First-principles data

r2SCAN + T-matrix and Boltzmann transport run on zincblende Ge0.5Si0.5, Ca replacing Si (Ca_Si), ordered cell, q = 0, Ca relaxed off-site, n_def = 1e20 cm⁻³ (remark: this method missed its lab check; rough, as its electronic state depends on the k-points; the real, disordered material conducts heat much less well; rough, as an atom is too loosely held to be harmonic; sensitive to a small gap between the defect's levels) finished: loss of lattice thermal conductivity (LTC) at 300 K = 78 %, additional thermal resistivity at 300 K = 28 m K/kW
DD-r2SCAN run on alpha-Al2O3 in R-3c, Hg on Al's site, in its lowest form at each charge (remark: not checked against measurements) finished: relaxation volume of the defect with charge -1, electron chemical potential at the VBM = 14.0 Å³, defect relaxation volume in charge state -1 at EF = E_CBM = 6.0 Å³, dE_f/dε_∥ ((001) biaxial strain, tension positive, charge state -1, EF = E_VBM) = -552 meV/%, strain derivative of the defect formation energy under uniaxial tension along [100], charge state -1, Fermi level at the VBM = -195 meV/%
rev-vdW-DF2 run on the reaction Ru(dmbd)(CO)3* + O* → Ru(dmbd)(CO)2* + CO2* on Ru(0001), dmbd: 2,3-dimethylbutadiene (remark: this method puts whole depositions too far uphill; a ligand is bound by another atom than usual) finished: energy of reaction with all species adsorbed separately = 0.96 eV
r2SCAN on r2SCAN+rVV10 geometries run on (10-10)-oriented AlN whose outermost Al atoms each carry one NH2 and whose outermost N atoms each carry one H, adsorbed product of the step N-H* + AlMe2Cl → N-AlMeCl* + CH4, surface coverage 1.08 nm⁻² (remark: the product may have lower forms) finished: vacuum level (VL) shift due to the adsorbate, referenced to the adsorbate-free surface = 0.53 eV
r2SCAN + T-matrix and Boltzmann transport run on diamond cubic silicon, substitutional Mo (Mo_Si), defect conc. 1E20/cm³, zero charge, 2 unpaired e⁻ (remark: this method missed its lab check; leaves out scattering by the defect's spin or reorientation) finished: mean phonon-defect scattering rate at 1 THz (mass perturbation only) = 0.17 ns⁻¹, mean phonon-defect scattering rate at 1.5 THz (mass perturbation only) = 1.1 ns⁻¹, mean phonon-defect scattering rate at 2 THz (mass perturbation only) = 5.4 ns⁻¹, mean phonon-defect scattering rate at 3 THz (mass perturbation only) = 150 ns⁻¹, mean phonon-defect scattering rate at 4 THz (mass perturbation only) = 94 ns⁻¹, mean phonon-defect scattering rate at 6 THz (mass perturbation only) = 52 ns⁻¹
r2SCAN on r2SCAN+rVV10 geometries run on free-standing slab model of the (011) surface of polar orthorhombic Pmn2_1 HfO2 containing 4 cation layers, indices referred to a 3.4 × 5.1 × 3.8 Å cell, clean surfaces, faces labeled by the as-cut polarization (remark: not checked against measurements; the film left that phase as it relaxed, and what it became depends on the search) finished: surface excess energy per unit area relative to the parent crystal, averaged over both sides = 0.987 J m⁻², energy with respect to the bulk monoclinic (P21/c) phase = 459.5 meV per cation, electron potential energy in vacuum outside the positive polar surface minus that outside the negative one = 0.00 eV
ωB97M-V//ωB97X-D3(BJ) run on gas-phase oxidative addition of HCl to IrCl(CO)2 to form IrHCl2(CO)2 (remark: this method missed its lab check on transition metals' reaction enthalpies) finished: ΔH of reaction at 298 K = -99.3 kJ mol⁻¹, reaction free energy ΔG at 100 °C and 1 bar = -42.3 kJ mol⁻¹, reaction free energy ΔG at 200 °C and 1 bar = -26.9 kJ mol⁻¹, reaction free energy ΔG at 300 °C and 1 bar = -11.7 kJ mol⁻¹, reaction free energy ΔG at 400 °C and 1 bar = 3.4 kJ mol⁻¹
r2SCAN + a Boltzmann size-effect model run on Heusler Cu2TiAl, no grain boundaries, completely diffuse surface scattering, orientation average (remark: not checked against measurements; its bulk resistivity comes from a calculation that missed its lab check) finished: film resistivity ρ at t = 5 nm, T = 295 K = 26.7 uOhm cm, film resistivity ρ at t = 10 nm, T = 295 K = 21.0 uOhm cm, film resistivity ρ at t = 20 nm, T = 295 K = 18.1 uOhm cm, film resistivity ρ at t = 50 nm, T = 295 K = 16.4 uOhm cm
harmonic transition-state theory on r2SCAN+rVV10//rev-vdW-DF2 run on reaction Mo(N(CH3)2)2N* + H* → Mo(N(CH3)2)N* + HN(CH3)2* on Mo/N-terminated β-Mo2N(001) (remark: the same calculation in rev-vdW-DF2 missed its lab check on barriers; the saddle is only one stage's, and another may be higher; DFT didn't follow the whole path) finished: log10 of the forward rate coefficient in s⁻¹ per surface site at 200 °C, for unit coverages of the reactants = -4.6, log10 of the forward rate coefficient in s⁻¹ per surface site at 300 °C, for unit coverages of the reactants = -1.5, log10 of the forward rate coefficient in s⁻¹ per surface site at 400 °C, for unit coverages of the reactants = 0.7, log10 of the backward rate constant in site⁻¹ s⁻¹ at 300 °C and unit coverages = 5.7
r²SCAN run on self-trapped hole center in the peroxide configuration (q = +2) in a low-density (4.75 g/cm³) a-InGaZnO4 model, located within a few Å of an O atom contributing to the VBM, whose bonds were originally 1.91 and 1.98 Å to Zn and 2.06 Å to In (remark: a learned potential made the glass; not checked against measurements, and a related check on crystals missed; a single hole may be bound too weakly; one site in one model; the holes would rather be in the valence band) finished: charge-state transition level (+2/+1) under the CBM = 2.05 eV, charge-state transition level (+2/+1) referenced to the VBM = -0.45 eV
r2SCAN on HSE06 geometries run on beta-silicon nitride, B–P complex (B_Si–P_Si), charge -1, spin 1/2, about C1 symmetry, nucleus: N with 1 P at 1.71 Å and 2 Si at 1.74 to 1.75 Å, 1.71 Å from the atom with the most spin (remark: this charge is never the stable one) finished: ¹⁴N nuclear quadrupole coupling constant = -2.80 MHz, local spin population from Voronoi analysis = 0.070 electrons
PBEsol on r2SCAN+rVV10 geometries run on Pca2_1 ZrO2 (011) slab in vacuum (8 cation layers), polar axis: c, substitution: 3 O → 2 N, substitutions per face per cell: 1, cell area: 38 Å² (remark: not checked against measurements; includes the effect of the field from its faces' net charge; it may have no barrier to the lower form; rough, as the bare film leaves this phase; only metastable) finished: ΔE_rxn for the bare film reacting with NH3 to release H2O, per 3 O exchanged for 2 N (negative = exothermic) = 4.744 eV
r2SCAN+rVV10//rev-vdW-DF2 run on Ta(CH3)2(a) + H(a) → Ta(CH3)(a) + CH4(a) on an ε-TaN(10-11) slab terminated by N atoms (remark: this method puts whole depositions too far uphill) finished: energy of reaction with all species adsorbed separately = 1.02 eV
optB88-vdW//rev-vdW-DF2 run on SiH2F2 on the Si-terminated IrSi(011) surface (axes b < a < c) (remark: the same calculation in rev-vdW-DF2 missed its lab check; some starts fell apart, so it may be short-lived) finished: Ead (negative = bound) = -0.33 eV, energy of formation from HF(g), SiH4(g) and H2(g) = -2.91 eV
r2SCAN molecular dynamics run on rearranged form of amorphous SiO2 with F, recoil ejection of F from the surface, F recoil perpendicular to and away from the surface, outermost site, 1 F–Si surface bond, cell area 1.45 nm², 0 K (remark: not checked against measurements; a learned potential made the glass) finished: minimum recoil kinetic energy needed to escape the surface = 8.57 eV, ratio of threshold recoil energy to frozen-atom removal energy = 1.21
r²SCAN run on cubic BAs in F-43m, vacancy of B, in its lowest form at each charge (remark: the spin is unsure; not checked against measurements) finished: lowest eigenvalue of the elastic dipole tensor in charge state -1, with the Fermi level at the VBM (positive for lattice expansion) = -4.3 eV, middle principal elastic dipole moment at charge -1, Fermi level at VBM (sign convention: positive expands the crystal) = -4.3 eV, largest principal value of the elastic dipole tensor in charge state -1 with the Fermi level at the VBM (positive for lattice expansion) = 4.8 eV
LAK on r2SCAN geometries run on amorphous mixed oxide of indium, gallium and zinc in the atomic proportions 10:1:1, O atom (bonded to 4 In; 2.87 Å from the defect) at interstitial H (charge -1; as H on metal; nearest metals In at 1.8 Å, In at 2.1 Å, In at 2.9 Å, In at 2.9 Å and In at 3.2 Å) (remark: such values missed their lab check; a learned potential made the glass; usually not the lowest form at this charge) finished: nuclear quadrupole coupling constant C_Q of ¹⁷O = -1.64 MHz
ωB97M-V/SMD//B3LYP-D4 run on first intermediate in the aqueous cleavage of the Si-N bond of Si(OH)3-N(SiH3)2 (a cluster model of silicon nitride) by HF2⁻ with NH4⁺, 3 further explicit waters, etchant at 1 mol/L, its parts already together, associative path; at this point: adduct finished: Wiberg bond index (WBI) for the Si-N bond to the departing group = 0.70, IAO partial charge of the central Si = 1.86 e, leaving N atom charge (IAO) = -1.33 e, Si-F WBO (newly formed bond) = 0.46
r2SCAN+rVV10 run on an antiparallel bilayer of Bi2Se3 on InSe in AbbA CbAcB stacking, sites lettered from the bottom, anions in capitals, strained to a common lattice (remark: not checked against measurements) finished: calculated VBM–CBM gap = 1.0 eV
harmonic transition-state theory on optB88-vdW//rev-vdW-DF2 run on fragmentation of a C6 chain adsorbed on Mo(110) into surface-bound CCCC and C2, chain-C6: a chain of bare carbon atoms (remark: the same calculation in rev-vdW-DF2 missed its lab check on barriers) finished: log10 k_fwd (s⁻¹) at 200 °C = 7.2, log10 k_fwd (s⁻¹) at 300 °C = 8.3, log10 k_fwd (s⁻¹) at 400 °C = 9.1, log10 of the backward rate constant in site⁻¹ s⁻¹ at 300 °C and unit coverages = -0.3
ωB97M-V/SMD//B3LYP-D4 run on the aqueous cleavage of the Si-N bond of Si(OH)3-NHSiH3 (a cluster model of silicon nitride) by water (helped by NH4⁺), 3 further explicit waters, etchant at 1 mol/L, associative path (remark: this method missed its lab check) finished: product-complex free energy at 25 °C, referenced to the free reactants = -7.0 kJ mol⁻¹
r2SCAN+rVV10//rev-vdW-DF2 run on surface reaction CHCHCHCHCHCHCC_ads → CHCHCHCC_ads + CHCHCH_ads over Cu(111) (remark: the same calculation in rev-vdW-DF2 missed its lab check) finished: transition-state energy relative to the adsorbed reactant = 1.51 eV
LAK + a wind-force scattering model run on intermetallic Pd2Al3 in P-3m1, vacancy-mediated Pd self-diffusion jump, jump vector (1, 1, 0) in fractional coordinates, jump length 4.22 Å (remark: the same calculation in r2SCAN missed its lab check; its sign is often wrong in transition metals; the jump passes through an intermediate minimum) finished: K (= Z*w·ρ, j ∥ jump direction, negative along the electron flow) = -269 uOhm cm
PBEsol + spin-orbit coupling + Boltzmann transport run on fluorite PtAl2(110) with one adsorbed H atom per cell, 148 Å² surface cell (remark: the same calculation in r2SCAN missed its lab check on pure metals) finished: surface diffuseness 1 − p (0 = fully specular) = 0.470, resistivity size-effect coefficient per surface, Δρ × t, thick-film limit, average over current directions = 7.25 μΩ cm nm, resistivity size-effect coefficient per surface, Δρ × t, thick-film limit, transport along [1-10] = 6.34 μΩ cm nm, resistivity size-effect coefficient per surface, Δρ × t, thick-film limit, transport along [001] = 8.17 μΩ cm nm, σ_diff per defect = 18.8 Å², resistivity-thickness product increment from surface defects, per unit areal density (1 nm⁻²), referenced to the clean surface = 2.90 μΩ cm nm
transition-state theory on r2SCAN+rVV10 run on a-SiOₓ (x = 1.75, Si40O70 model), one H2O molecule, at the bottleneck of one simulation cell, within a ring of 7 Si and 5 O, centered 1.97 Å from the nearest atom of the unperturbed glass, shortest contact H···O 2.16 Å (remark: not checked against measurements; the glass is a bond-switching model; uncertain by an order of magnitude or more; a real film may be far more permeable) finished: decadic logarithm of the gas permeability coefficient in mol·m⁻¹·s⁻¹·Pa⁻¹ for that cell at infinite dilution and 200 °C = -21.8, decadic logarithm of the gas permeability coefficient in mol·m⁻¹·s⁻¹·Pa⁻¹ for that cell at infinite dilution and 400 °C = -19.9, decadic logarithm of the gas permeability coefficient in mol·m⁻¹·s⁻¹·Pa⁻¹ for that cell at infinite dilution and 900 °C = -17.8
harmonic transition-state theory on rev-vdW-DF2 run on surface reaction Al(CH3)F_ads → AlF_ads + CH3_ads over Rh(111) (remark: this method missed its lab check on barriers) finished: log10 k_fwd (s⁻¹) at 200 °C = 12.2, log10 k_fwd (s⁻¹) at 300 °C = 12.2, log10 k_fwd (s⁻¹) at 400 °C = 12.2, log10 of the backward rate constant in site⁻¹ s⁻¹ at 300 °C and unit coverages = 10.4
transition-state theory on r2SCAN+rVV10 run on carbon-bridged OSG (SiCOH) with bridging CH2:O = 1:3 (model Si32C16O48H32), one He atom, at the limiting constriction of one cell, ringed by 8 Si, 2 C and 6 O atoms, centre 2.17 Å from the nearest atom of the unperturbed matrix, nearest contact He–H at 2.20 Å (remark: not checked against measurements; the glass is a bond-switching model; uncertain by an order of magnitude or more; a real film may be far more permeable) finished: decadic logarithm of the gas permeability coefficient in mol·m⁻¹·s⁻¹·Pa⁻¹ for that cell at infinite dilution and 25 °C = -16.9, decadic logarithm of the gas permeability coefficient in mol·m⁻¹·s⁻¹·Pa⁻¹ for that cell at infinite dilution and 200 °C = -15.5, decadic logarithm of the gas permeability coefficient in mol·m⁻¹·s⁻¹·Pa⁻¹ for that cell at infinite dilution and 400 °C = -14.8
B3LYP-D4/C-PCM run on transition state in the aqueous cleavage of the Si-C bond of Si(OH)3-C(SiH3)3 (a cluster model of SiC or SiCO) by water, 3 further explicit waters, in pure water, direct path with no adduct; at this point: Si-O forms, Si-C breaks and 4 H transfers finished: Si–C distance to the leaving group = 2.792 Å, imag. freq. (abs. value) = 113 cm^-1, silicon–oxygen separation along the forming bond = 1.692 Å, angle between the incoming and leaving groups at the reaction center = 177 deg
CCSD(T)//ωB97X-D3(BJ) run on gas-phase EI fragmentation AlH2Br + e⁻ → [AlHBr]⁺ + H + 2e⁻ (remark: not checked against measurements) finished: thermochemical reaction threshold ΔE(0 K) = 10.85 eV
scalar-relativistic r2SCAN run on an isolated pair of neutral Cr and Cs atoms, lowest electronic state found finished: gap from the lowest to the next electron configuration found with the atoms 0.4 Å apart = 0.76 eV, gap from the lowest to the next electron configuration found with the atoms 1 Å apart = 0.36 eV, gap from the lowest to the next electron configuration found with the atoms 1.1 Å apart = 0.16 eV, gap from the lowest to the next electron configuration found with the atoms 1.2 Å apart = 0.03 eV, gap from the lowest to the next electron configuration found with the atoms 1.3 Å apart = 0.14 eV, gap from the lowest to the next electron configuration found with the atoms 1.4 Å apart = 0.04 eV
PBE0-D3(BJ) on r2SCAN+rVV10 geometries run on amorphous Si46N32C26H28 (SiCN:H, [H] = 21 at.%), reaction Si-H + HF → Si-F + H2 of one molecule with one Si-H bond, local environment of one 1.48 Å bond selected for low product-state energy: target Si linked to 1 H and 3 N, outgoing H to 1 Si (remark: barely checked against measurements; the glass is a bond-switching model; this glass's gap and easiest reactions may be those of defects; probably about 0.2 eV too low, to judge by coupled cluster on molecules) finished: barrier height ΔE‡ relative to the infinitely separated molecule and glass = 1.35 eV, energy barrier relative to the most stable pre-reaction complex at the bond = 1.77 eV
rev-vdW-DF2 run on the reaction CCHCH2O* → CCHCHO* + H* on Co(0001) finished: breaking C-H bond distance at the TS = 1.52 Å, ν‡ (magnitude of the imaginary frequency, fixed slab) = 965 cm^-1, q_ads(TS), net Bader charge = -1.15 e, zero-point energy contribution to the forward activation barrier = -0.17 eV